Calculated properties

bare W(110), reaction HfCp(NMe2)3 → Hf(C5H5)(NMe2)2* + NMe2* (HfCp(NMe2)3 = (cyclopentadienyl)tris(dimethylamido)hafnium) at a full inhibitor layer of butyl(dimethylamino)dimethylsilane (bound by SiMe2(nBu)(NMe2) → SiC8H20N* + ½ H2; 2.0 per nm²), 1.48 nm² cell, gas at 10 Pa; transition-state theory on r2SCAN+rVV10 (remark: not checked against measurements; from a constrained structure, not a true saddle; with estimated vibrations); lg(A/s⁻¹) for the forward reaction of the adsorbed reactant, T = 250 °C: 8.2; log10[k(250 °C)/s⁻¹] for the adsorbed precursor state reacting: -32.3
amorphous SiO2 with 4.1×10¹⁴ OH/cm², reaction O-H* + HfCp2Cl2 → O-Hf(C5H5)Cl2* + CpH (HfCp2Cl2 = dichlorobis(cyclopentadienyl)hafnium), surface cell area 1.45 nm², p = 10 Pa; transition-state theory on r2SCAN+rVV10 (remark: this method missed its lab check on sticking probabilities; a higher saddle may lie on the way; one patch of a glass that a learned potential made; the adsorbed and transition states count from slightly different forms of the surface; the slab has a lower form; with estimated vibrations); lg(A/s⁻¹) for the forward reaction of the adsorbed reactant, T = 250 °C: 11.3; log10[k(250 °C)/s⁻¹] for the adsorbed precursor state reacting: -0.8
amorphous Al2O3 with 7.2×10¹⁴ OH/cm², reaction O-H* + Hf(NMe2)4 → O-Hf(NMe2)3* + HNMe2 (Hf(NMe2)4 = tetrakis(dimethylamido)hafnium) at a full inhibitor layer of butylphosphonic acid (bound by BuPO3H2 + OH* → PC4H10O3* + H2O; 5.4 per nm²), less one molecule per cell,, surface cell area 1.11 nm², p = 10 Pa; transition-state theory on r2SCAN+rVV10 (remark: not checked against measurements; from a constrained structure, not a true saddle; one patch of a glass that a learned potential made; the reference layer relaxed to a lower form; the slab has a lower form; with estimated vibrations); lg(A/s⁻¹) for the forward reaction of the adsorbed reactant, T = 250 °C: 9.9; log10[k(250 °C)/s⁻¹] for the adsorbed precursor state reacting: -44.1
clean molybdenum (110) surface, reaction EtSH → C2H5S* + H* (by C-H scission; EtSH = ethanethiol), surface cell area 1.12 nm², p = 10 Pa; transition-state theory on r2SCAN+rVV10 (remark: this method missed its lab check on sticking probabilities; with estimated vibrations); lg(A/s⁻¹) for the forward reaction of the adsorbed reactant, T = 250 °C: 13.3; log10[k(250 °C)/s⁻¹] for the adsorbed precursor state reacting: 6.9